Simulation summary

NiSi2 (Fm-3m), free-standing 0.31 nm thick (111) film, 3 atomic layers, both faces Si-terminated and cut 0.78 Å above the next Ni layer, 300 K, current along [10-1] by r2SCAN meta-GGA (remark: not checked against measurements) => ballistic electrical conductance per unit transverse length 4.20 G₀/nm, ballistic conductance per unit area 1.05 ×10¹⁵ S/m², per-area ballistic conductance ratio (G/A)/(G/A)_bulk 1.90, conductivity ratio σ/σ$_{bulk}$ assuming equal, constant relaxation times 1.80
gas-phase reaction Mo2O4F4 → 2 MoO2F2 by rev-vdW-DF2//PBE0-D3(BJ) (remark: not checked against measurements) => heat of dissociation at 298 K 36.8 kJ mol⁻¹
titanium disilicide (TiSi$_{2}$) (Fddd), free-standing [001] nanowire (d = 0.79 nm), a shortest and c longest, Ti$_{10}$Si$_{20}$ per period, 30 atoms in total, 300 K, current parallel to the wire by PBEsol on rescaled r2SCAN geometries (remark: not checked against measurements; partly reconstructed from the ideal cut; gapped, so only thermal carriers conduct and the value is very unsure) => ballistic Landauer conductance 0.263 G₀, ballistic conductance per unit area 0.0417 ×10¹⁵ S/m², per-area ballistic conductance ratio (G/A)/(G/A)_bulk 0.0774, conductivity ratio σ/σ$_{bulk}$ assuming equal, constant relaxation times 0.0140
the reaction CH3CHNCH3* → CH3CNCH3* + H* on Sc/Si-terminated ScSi(010) (axes c < a < b) by RPBE//rev-vdW-DF2 (remark: the program warned about an electronic state) => forward activation barrier from the adsorbed reactant 0.72 eV, E$_{TS}$ relative to the gas-phase reactant 0.04 eV
gas-phase dissociative ionization e⁻ + GeMe2(NH2) → GeMe(NH2)⁺ + CH3 + 2 e⁻ by PBE0-D3(BJ)//ωB97X-D3(BJ) (remark: not checked against measurements) => thermochemical threshold E$_{th}$(0 K) 9.60 eV
gaseous FeCp(SiH3)(CO)2⁺, cation of: dicarbonyl(cyclopentadienyl)(silyl)iron by ωB97M-V//ωB97X-D3(BJ) => lowest-energy spin multiplicity 2
the reaction CH2N* → CH2* + N* on Co/Si-terminated CoSi(100) by r2SCAN+rVV10//rev-vdW-DF2 (remark: the same calculation in rev-vdW-DF2 missed its lab check; the slab's lower magnetic state isn't used) => forward activation barrier from the adsorbed reactant 1.37 eV
a-InGaZnO (In:Ga:Zn = 1:4:1), Ga atom (bonded to 4 O; to 5 O without the defect; 3.82 Å from the defect) at an O vacancy (charge +2; the missing O was bonded to 3 Ga; nearest metals Ga at 1.8 Å, Ga at 2.1 Å, Ga at 2.3 Å, In at 2.8 Å and Ga at 3.3 Å) by r2SCAN meta-GGA (remark: such values missed their lab check; a learned potential made the glass; includes a lasting rearrangement of the glass) => ⁷¹Ga quadrupolar coupling constant C_Q -14.0 MHz, electric-field-gradient (EFG) asymmetry η 0.58
wurtzite Al0.75Sc0.25N with Ga on 16.7% of the cation sites, (0001) film at 0% biaxial strain, one quasi-random Al28Sc12Ga8N48 cell by r2SCAN meta-GGA (remark: the same calculation in HSE06 missed its lab check) => calculated E$_{gap}$ (counting any defect levels) 4.0 eV
the gas-phase dissociative electron attachment e⁻ + triaz → (CH3)2CHNNNC(CH3)2⁻ + H, parent molecule: the neutral radical of the 1,3-diisopropyltriazenido ligand by PBE0-D3(BJ)//ωB97X-D3(BJ) (remark: not checked against measurements) => thermochemical threshold E$_{th}$(0 K) 1.37 eV
transfer of one hydrogen atom from CH$_{3}$OH* to the surface, leaving CH$_{2}$OH*, on Ru(0001) initially covered with 1.3 EtCp groups/nm², 1.59 nm² of surface per periodic cell by harmonic transition-state theory on RPBE//rev-vdW-DF2 => log10 of the forward rate constant in s⁻¹ at 200 °C 2.2, log10 of the forward rate constant in s⁻¹ at 300 °C 3.9, log10 of the forward rate constant in s⁻¹ at 400 °C 5.1, log10 of the site-normalized backward rate constant in s⁻¹ at unit coverages, 300 °C 7.7
amorphous In-Ga-Zn oxide (In:Ga:Zn = 1:3:2), Ga atom (bonded to 4 O; 3.72 Å from the defect) at an O vacancy holding one H (charge -1; as H on metal; the missing O was bonded to 2 In and 1 Ga; nearest metals Ga at 1.8 Å, In at 1.8 Å, In at 2.0 Å, Ga at 3.2 Å and Ga at 3.2 Å) by LAK on r2SCAN geometries (remark: such values missed their lab check; a learned potential made the glass; it may ionize in a larger cell; metals trap two of the electrons, and in HSE06 such forms are almost never as stable as charge +1) => ⁷¹Ga quadrupolar coupling constant C_Q -14.1 MHz
rutile TiO$_{2}$ supercell (8 formula units) containing 1 oxygen vacancy and 2 Ga substituting for Ti, most stable configuration found, (101)-oriented film pseudomorphic on IrO$_{2}$, P1 symmetry by DFT (PBEsol) (remark: not checked against measurements; for one orientation of the dopants) => strain energy relative to the unstrained cell 10.2 meV per formula unit, mean in-plane stress σ$_{∥}$ (tension positive) -3.4 GPa, film in-plane strain set through the basal cell parameter (positive in tension) -2.65 %, in-plane lattice-mismatch strain via c (negative if compressive) 6.28 %
GaN (F-43m), In on Ga's site at the intrinsic stacking fault on (111), charge 0 by PBEsol on r2SCAN geometries (remark: not checked against measurements) => segregation energy at the site closest to the fault plane (negative = bound) -0.008 eV, minimum segregation energy among sites near the fault, negative if attractive -0.008 eV
AlH$_{3}$Cl(ads) → AlH$_{2}$Cl(ads) + H(ads) on CoAl(110) with mixed Al/Co termination by rev-vdW-DF2 (remark: this method missed its lab check; the barrier may be too low, as DFT didn't follow the whole path) => forward activation barrier from the adsorbed reactant 0.03 eV
a-InGaZnO (In:Ga:Zn = 1:1:2), Zn atom (bonded to 5 O; to 4 O without the defect; 4.00 Å from the defect) at an O vacancy holding one H (charge -1; as H on metal; the missing O was bonded to 1 In, 1 Ga and 2 Zn; nearest metals In at 1.7 Å, In at 2.1 Å, Zn at 2.2 Å, Ga at 2.7 Å and Zn at 3.2 Å) by HSE06 on r2SCAN geometries (remark: such values missed their lab check; a learned potential made the glass; metals trap two of the electrons, and in HSE06 such forms are almost never as stable as charge +1; includes a lasting rearrangement of the glass) => ⁶⁷Zn C_Q 34.0 MHz
rearranged F-containing amorphous SiO$_{2}$ after adsorption of 0.7 HF/nm², reaction HF(g) → HF(surface, split or whole), simulation cell with a 1.45 nm² cross-section parallel to the surface by RPBE//r2SCAN+rVV10 (remark: not checked against measurements; a rebuilt layer, which a real surface needn't reach; one patch of a glass that a learned potential made) => average reaction energy from zero to this coverage -0.89 eV
Ru$_{2}$Si (Pnma), silicon-on-ruthenium-site plus ruthenium monovacancy pair by DFT (PBEsol) (remark: the same calculation in r2SCAN missed its lab check on diffusion in compounds) => effective defect formation energy in the stoichiometric compound at 300 °C 2.41 eV
Mo3Al (Pm-3n), Cu on Mo's site by LAK + defect scattering theory (remark: not checked against measurements) => residual resistivity increase per at.% of defects, dilute limit 49.7 μΩ cm per at.%
aqueous [Mn(NH3)(OH)(H2O)4]²⁺, octahedral, quintet by B3LYP-D4/C-PCM with 12 explicit outer waters (remark: a structure keeps a stray imaginary mode) => average Mn–NH3 bond length 2.065 Å, d$_{avg}$(Mn–OH) 1.851 Å, average Mn–O$_{w}$ bond distance 2.120 Å, number of solute–outer water hydrogen bonds with the solute as donor 8, H-bond count with outer waters (solute as acceptor) 4
freestanding (110)-oriented film of rocksalt MgO (Fm-3m, 3 cation layers thick), clean slab by r2SCAN+rVV10 (remark: not checked against measurements) => layer-averaged cation Bader charge (cation layer 1 from the surface, mean of top and bottom) 1.65 e, layer-averaged cation Bader charge (cation layer 2 from the surface, mean of top and bottom) 1.66 e
wurtzite Al0.75Sc0.25N with La on 8.33% of the cation sites, (0001) film at +2% biaxial strain, one quasi-random Al32Sc12La4N48 cell, uniform polarization reversal through the layered hexagonal structure by HSE06 on r2SCAN+rVV10 geometries (remark: not checked against measurements) => polarization switching barrier 223.8 meV per formula unit
CH$_{3}$O(ads) → HCHO(ads) + H(ads) on NiAl(110) with mixed Al/Ni termination by harmonic transition-state theory on RPBE//rev-vdW-DF2 => log10 of the forward rate constant in s⁻¹ at 200 °C -1.1, log10 of the forward rate constant in s⁻¹ at 300 °C 1.2, log10 of the forward rate constant in s⁻¹ at 400 °C 2.8, log10 of the site-normalized backward rate constant in s⁻¹ at unit coverages, 300 °C 7.8
reaction TaCl$_{5}$(g) + 9/2 SiH$_{3}$CH$_{3}$(g) → TaSi$_{2}$(s) + 5/2 SiCl$_{2}$(g) + 27/4 H$_{2}$(g) + 9/2 CH$_{3}$(g) by ωB97M-V with measured sublimation enthalpies and rev-vdW-DF2's formation energy of the solid (remark: this method missed its lab check) => heat of reaction at 298 K (ΔH) 10.78 eV